DFT results

Boltzmann equation in the hybrid HSE06 predicts that chalcopyrite-type CuPN2 (temperature: 300) has an orientationally averaged κph at T = 300 K from the BTE with HSE06 force constants of 18.60 W/(m K), a lowest principal lattice thermal conductivity κ_lat at T = 300 K with the HSE06 hybrid functional of 17.0 W/(m K), an anisotropy factor κ_lat(max)/κ_lat(min) at T = 300 K from the BTE with the HSE06 hybrid functional of 1.23, an avg. phonon linewidth/frequency (300 K, BTE, HSE06) of 2.15 % and a relative coherence contribution to the lattice thermal conductivity at 300 K (BTE, HSE06) of 1.80 %.
Boltzmann equation in the hybrid HSE06 predicts that calcite-type GaBO3 [R-3c] (temperature: 300) has an orientationally averaged κph at T = 300 K from the BTE with HSE06 force constants of 15.65 W/(m K), a smallest principal value of the HSE06 BTE lattice thermal conductivity tensor at 300 K of 15.54 W/(m K), an anisotropy factor κ_lat(max)/κ_lat(min) at T = 300 K from the BTE with the HSE06 hybrid functional of 1.02, an avg. phonon linewidth/frequency (300 K, BTE, HSE06) of 1.16 % and a relative coherence contribution to the lattice thermal conductivity at 300 K (BTE, HSE06) of 2.57 %.